Simulation summary

PBEsol on r²SCAN geometries gives La on Ti's site in amorphous Ti47N33O20 (mean over sites) (remark: not checked against measurements; a learned potential made the glass; only 1 site gave a value; sites were chosen for an easy hop of the host's atom) a binding energy to a neighbouring Ti vacancy (positive if they attract) of 0.64 eV, a barrier to hop into a neighbouring Ti vacancy of 0.85 eV and an activation energy of the vacancy hop relative to Ti's own (barrier difference less binding) of -1.16 eV. PBEsol on r²SCAN geometries predicts that Ru on Ti's site in amorphous TiSi (mean over sites) (remark: not checked against measurements; a learned potential made the glass; some hops differ from the host atom's; sites were chosen for an easy hop of the host's atom) has a binding energy to a neighbouring Ti vacancy (positive if they attract) of -0.33 eV and an activation energy of the vacancy hop relative to Ti's own (barrier difference less binding) of 0.24 eV. RPBE on r²SCAN geometries predicts that In on Ti's site in amorphous TiB2 (mean over sites) (remark: not checked against measurements; a learned potential made the glass; some hops differ from the host atom's; sites were chosen for an easy hop of the host's atom) has a binding energy to a neighbouring Ti vacancy (positive if they attract) of 0.39 eV and an activation energy of the vacancy hop relative to Ti's own (barrier difference less binding) of -1.32 eV. RPBE on r²SCAN geometries gives substitutional Re on the Ti site in amorphous Ti38B25N37 (mean over sites) (remark: not checked against measurements; a learned potential made the glass; sites were chosen for an easy hop of the host's atom) a binding energy to a neighbouring Ti vacancy (positive if they attract) of -0.13 eV. RPBE on r²SCAN geometries predicts that substitutional Al on the Ti site in amorphous TiSi (mean over sites) (remark: not checked against measurements; a learned potential made the glass; sites were chosen for an easy hop of the host's atom) has a binding energy to a neighbouring Ti vacancy (positive if they attract) of -0.26 eV. r2SCAN meta-GGA predicts that substitutional Nb on the Ti site in amorphous Ti47N33O20 (mean over sites) (remark: not checked against measurements; a learned potential made the glass; sites were chosen for an easy hop of the host's atom) has a binding energy to a neighbouring Ti vacancy (positive if they attract) of 0.00 eV, a barrier to hop into a neighbouring Ti vacancy of 1.20 eV and an activation energy of the vacancy hop relative to Ti's own (barrier difference less binding) of 0.28 eV. PBEsol on r²SCAN geometries gives substitutional Bi on the Ti site in amorphous TiN (mean over sites) (remark: not checked against measurements; a learned potential made the glass; some hops differ from the host atom's; only 1 site gave a value; sites were chosen for an easy hop of the host's atom) a binding energy to a neighbouring Ti vacancy (positive if they attract) of 0.91 eV and an activation energy of the vacancy hop relative to Ti's own (barrier difference less binding) of -1.95 eV. PBEsol on r²SCAN geometries gives substitutional B on the Ti site in amorphous Ti42Si8N50 (mean over sites) (remark: not checked against measurements; a learned potential made the glass; some hops differ from the host atom's; only 2 sites gave a value; sites were chosen for an easy hop of the host's atom) a binding energy to a neighbouring Ti vacancy (positive if they attract) of 0.29 eV and an activation energy of the vacancy hop relative to Ti's own (barrier difference less binding) of -0.76 eV. PBEsol on r²SCAN geometries gives substitutional Be on the Ti site in amorphous Ti38B25N37 (mean over sites) (remark: not checked against measurements; a learned potential made the glass; some hops differ from the host atom's; only 2 sites gave a value; sites were chosen for an easy hop of the host's atom) a binding energy to a neighbouring Ti vacancy (positive if they attract) of 0.14 eV and an activation energy of the vacancy hop relative to Ti's own (barrier difference less binding) of -0.75 eV. r2SCAN meta-GGA predicts that substitutional Re on the Ti site in amorphous Ti42Si8N50 (mean over sites) (remark: not checked against measurements; a learned potential made the glass; sites were chosen for an easy hop of the host's atom) has a binding energy to a neighbouring Ti vacancy (positive if they attract) of 0.30 eV. PBEsol on r²SCAN geometries predicts that substitutional Be on the Ti site in amorphous TiN (mean over sites) (remark: not checked against measurements; a learned potential made the glass; only 2 sites gave a value; sites were chosen for an easy hop of the host's atom) has a binding energy to a neighbouring Ti vacancy (positive if they attract) of -0.13 eV.